Calculations on a C atom (in C4H13HfN2O; bonded to 3 H and N; one of 4 alike) of the adsorbed product of the step O-Hf(NMe2)3* + H2O → O-Hf(NMe2)2(OH)* + HNMe2 (earlier: Hf(NMe2)4 binds at O-H and loses NMe2 as HNMe2) on hydroxylated monoclinic HfO2(-111), with 2.3 terminal OH and 2.3 bridging OH per nm² (coverage 0.76 per nm²) with HSE06 ΔSCF on r2SCAN+rVV10 geometries (remark: not checked against measurements; the product may have lower forms) yield a core-level C 1s binding-energy shift relative to C bonded to 3 H and N in gaseous Hf(NMe2)4, a mean over 8 such atoms of -0.61 eV.
With HSE06-D3(BJ)//r2SCAN+rVV10, we obtain for the etch step (*N)2SiF2 + HBr(g) → (*N)SiBrF2 + *NH (HBr breaking the Si-N back bond; once the site has reacted with 1 HF; the site also has a dative bond to *NH2) on beta-Si3N4 (0001) surface bearing 6.0 NH2 and 6.0 NH per nm² (1.50 nm^2 surface supercell) (remark: not checked against measurements; other bonds change too) a reaction energy from the separated reactants to the product, at the best site found of -0.86 eV.
With ωB97M-V//ωB97X-D3(BJ), we obtain for the gas-phase dissociation Zr(tBu)(OMe)3⁻ → Zr(OMe)3 + tBu⁻ (remark: not checked against measurements; the ion is at best metastable) an E_diss at 0 K of 2.37 eV.
With ωB97X-D3(BJ), we obtain for the reactant complex of the gas-phase ligand exchange Sb(N(CH3)2)3 + SiH2Cl2 → Sb(N(CH3)2)2Cl + SiH2ClN(CH3)2 (singlet) a d(Si–N) for the bond formed by the reaction of 2.12 angstrom and a Mayer bond order (MBO) of the Si–N bond created during the reaction of 0.49.
With r2SCAN+rVV10, we obtain for a slab model of the orthorhombic Pbcn ZrO2 (111) surface (free-standing, 3 cation layers) (clean slab, indexed to a 5.0 × 5.6 × 5.2 Å bulk cell) (remark: not checked against measurements; the Pbcn crystal isn't quite a minimum; it may have no barrier to the lower form; only metastable) an in-plane polar displacement of cations relative to anions at the film centre (magnitude) of 0.147 angstrom and a magnitude of the out-of-plane cation–anion polar displacement at the film center of 0.031 angstrom.
Calculations on the insertion ScCl3(g) + SiHCl(g) → Sc(SiHCl2)Cl2(g) with CCSD(T)//ωB97X-D3(BJ) (remark: the same calculation in ωB97M-V missed its lab check on transition metals' reaction enthalpies; a species has a lower isomer; the bond is only partly broken in the product) yield a reaction enthalpy ΔHr (298 K) of -126.2 kJ mol⁻¹.
With r2SCAN+rVV10, we obtain for Zn/Ge co-doped zinc-blende AlN (8.33% Zn and 8.33% Ge, as fractions of cation sites) (fully relaxed Al40Zn4Ge4N48 supercell, one special quasi-random structure) (remark: not checked against measurements) an energy referenced to the wurtzite polymorph of 15.3 meV per formula unit.
Calculations on one impact of a neutral 15 eV Ar atom on adsorbate-free MgO(100) (incident along the normal, aimed at a point 0.1 Å from the middle of the widest gap between the top atoms, on a line that passes 1.40 Å from O at the top and 1.45 Å from Mg at the top, slab at 0 K, depths below the host's highest atom, negative above it) with r2SCAN molecular dynamics (remark: the total energy wasn't well conserved; one trajectory, not a mean) yield a potential energy gained by the system at time 74 fs of 12.25 eV, a potential energy gained by the system at time 107 fs of 6.81 eV, a potential energy gained by the system at time 125 fs of 3.66 eV, a potential energy gained by the system at time 138.7 fs of 5.53 eV, a potential energy gained by the system at time 151.8 fs of 5.23 eV and a potential energy gained by the system at time 164.9 fs of 4.78 eV.
With optB88-vdW//rev-vdW-DF2, we obtain for the reaction NiCp(NO)* → Ni(cyclo[CCHCHCHCH])(NO)* + H* on Ni-terminated δ-Ni2Si(100) (axes b < a < c) precovered with 2.9 N(CH3)2 per nm² (1.05 nm² cell) (remark: the same calculation in rev-vdW-DF2 missed its lab check on clean surfaces' barriers; the layer rearranges into a higher form than its reference, and a lower one may exist; an adsorbate's ring lies on the surface, and has nearly left its metal; the surface itself rearranges) a transition-state energy relative to the adsorbed reactant of 1.03 eV.
Calculations on a surface O atom (bonded to H and 2 Ga; 0.1 Å below the adsorbate-free surface's top heavy atom) beside reacted AsH3 (split into AsH2 (on Ga) and H (on O)) on beta-Ga2O3 (010) (clean surface) (surface coverage 0.73 nm⁻²) with PBEsol ΔSCF on r2SCAN+rVV10 geometries (remark: its lab check passed, but had no case like this; the surface is metastable, as it has a lower form; other products may be lower) yield an O 1s binding energy (referenced to the vacuum level of the adsorbate-free surface, calibrated to one measured line) of 538.42 eV and an O 1s binding energy shift relative to the substrate peak of 2.00 eV.
With r2SCAN+rVV10, we obtain for a surface N atom (bonded to 3 H and Ga; donating an H bond to F, donating an H bond to N; 0.1 Å above the adsorbate-free surface's top heavy atom) beside reacted HF (split into F (with no bond to the surface) and H (on N)) on GaN(10-10), with one NH2 on each top Ga and one H on each top N (coverage 1.01 per nm²) (remark: other products may be lower) a N-H bond length (min) of 1.01 angstrom, a length of the longest nitrogen–hydrogen bond of 1.09 angstrom, an interatomic distance between bonded N and Ga atoms of 1.97 angstrom, a r(H···N) as hydrogen-bond donor of 1.98 angstrom and a r(H···F) as hydrogen-bond donor of 1.44 angstrom.
With DD-PBE0 on HSE06 geometries, we obtain for the lithium–lithium complex (Li_Al–Li_Al) in wurtzite aluminium nitride (charge -1, spin 1/2, about C1 symmetry, nucleus: N with 4 Al at 1.88 to 1.90 Å, 3.48 Å from the atom with the most spin) (remark: the ground state is unsure) a ¹⁴N isotropic hyperfine coupling constant of 4.87 MHz, a ¹⁴N anisotropic hyperfine constant b (A∥ = a + 2b) of 1.28 MHz, a ¹⁴N quadrupole coupling constant e²qQ/h of 0.20 MHz and a spin density integrated over the atom's Voronoi cell of 0.022 electrons.
Calculations on the band of the antisymmetric Si-C stretch of CH3 bonded to Si (mixed with the rock of CH3 bonded to Si; 2 modes per cell) at the reacting site after the step SiMe3(NMe2) → SiMe3* + NMe2* on bare copper (100) substrate (supercell cross-section 1.0 nm²) with rev-vdW-DF2 (remark: the product may have lower forms) yield an average length of the stretching bonds of 1.907 angstrom.
Calculations on the band of the bend of IrH bonded to 9 Ir (the lower in wavenumber of 2 such; one mode per cell) at the reacting site before the step Et* + H* → C2H6 (earlier: C2H6 dissociates at a bond to H) on bare iridium (111) substrate (supercell cross-section 1.0 nm²) with r2SCAN+rVV10 (remark: such values missed their lab check in r2SCAN+rVV10) yield a band position (harmonic approximation) of 405 cm^-1 and a harmonic frequency of the deuterated isotopologue (D replacing H) of 287 cm^-1.
With rev-vdW-DF2, we obtain for adsorbed SiHCl3 → adsorbed SiHCl2 + adsorbed Cl on Ni/Si-terminated NiSi(111) bearing 1.9 acac ligands per nm² (1.54 nm² cell, acac: acetylacetonate) (remark: not checked against measurements) a ΔE_rxn (species adsorbed separately) of -1.18 eV.
With DFT-PBEsol, we obtain for Ca on C's site in 4H-SiC (space group P63mc) (4H polytype, hexagonal (h) C site, charge +3, 1 unpaired electron, Ca relaxed off the site) (remark: rough, as its electronic state depends on the k-points) a distance r(Ca–Si) to the 2 nearest Si atoms adjacent to Ca or to its site before relaxation of 2.37 angstrom, a Ca–Si stretching force constant for the 2 nearest Si atoms among the neighbors of Ca and of its initial site of 12.2 eV/Å², a distance r(Ca–C) to the 2 nearest C atoms adjacent to Ca or to its site before relaxation of 2.51 angstrom, a Ca–C stretching force constant for the 2 nearest C atoms among the neighbors of Ca and of its initial site of 2.1 eV/Å², a d(Ca–C) for the 3rd–4th closest C atoms among the neighbours of Ca and of its original site of 2.53 angstrom and a Ca–C stretching force constant for the 3rd to 4th nearest C among the neighbors of Ca and of its initial site of 1.9 eV/Å².